Computed values

Ag2Sr2PSb (P-6m2) ((10-10) in-plane biaxial strain of +4.5%) was studied in PBEsol, where its cell length c equals 8.731 angstrom, its ρ equals 5.642 g cm⁻³, its mean nearest-neighbour (NN) spacing equals 2.820 angstrom, its smallest first-neighbour distance of strontium equals 3.239 angstrom, its maximum first-shell bond length around strontium equals 3.577 angstrom and its strain along the (10-10) plane normal equals -2.667 %. Al2Zr2Sc4SiC (I4/mmm) (-3.6% [100] uniaxial strain) was studied in r²SCAN, where its cell length c equals 9.554 angstrom, its ρ equals 3.669 g cm⁻³, its mean nearest-neighbour (NN) spacing equals 2.434 angstrom, its smallest first-neighbour distance of scandium equals 2.191 angstrom, its maximum first-shell bond length around scandium equals 2.463 angstrom and its mean ε_trans equals 1.009 %. Within HSE06, Mg3Nb6O11 (P-3m1) (+1.5% biaxial strain in the (10-10) plane) is found to have a cell length c of 7.552 angstrom, a ρ of 5.622 g cm⁻³, a mean nearest-neighbour (NN) spacing of 2.050 angstrom, a smallest first-neighbour distance of magnesium of 2.000 angstrom, a maximum first-shell bond length around magnesium of 2.106 angstrom and a strain along the (10-10) plane normal of -1.082 %. In experiments on unstrained Mg3Nb6O11 (P-3m1), a = 6.042, c = 7.466 Å (single crystal, single-crystal X-ray diffraction). Within r²SCAN, CdHg3Te4 (I-42m) (-2% biaxial strain in the (100) plane) is found to have a cell length c of 12.88 angstrom, a ρ of 7.268 g cm⁻³, a mean nearest-neighbour (NN) spacing of 2.831 angstrom, a smallest first-neighbour distance of mercury of 2.834 angstrom, a maximum first-shell bond length around mercury of 2.837 angstrom and a strain along the (100) plane normal of 2.729 %.